harmonic transition-state theory on rev-vdW-DF2 predicts that the reaction Pt(CH3)(Cp)* → Pt(CH3)* + (Cp)* on Si-terminated PtSi(011) (axes b < a < c) (remark: this method missed its lab check on barriers; the surface itself rearranges) has a base-10 logarithm of the forward reaction rate constant in s⁻¹ at 200 °C of 9.6, a base-10 logarithm of the forward reaction rate constant in s⁻¹ at 300 °C of 10.4 and a base-10 logarithm of the forward reaction rate constant in s⁻¹ at 400 °C of 11.0.

harmonic transition-state theory on optB88-vdW//rev-vdW-DF2 predicts that the reaction CH2C(C)C(C)CH2O* + O* → CH2C(C)C(C)CHO* + OH* on Ru(0001) (remark: the same calculation in rev-vdW-DF2 missed its lab check on barriers) has a common logarithm of the rate constant of the forward reaction in s⁻¹ per site, at 200 °C and unit coverages of -4.5, a common logarithm of the rate constant of the forward reaction in s⁻¹ per site, at 300 °C and unit coverages of -1.3, a common logarithm of the rate constant of the forward reaction in s⁻¹ per site, at 400 °C and unit coverages of 0.9 and a common logarithm of the rate constant of the back reaction in s⁻¹ per site, at 300 °C and unit coverages of 2.2.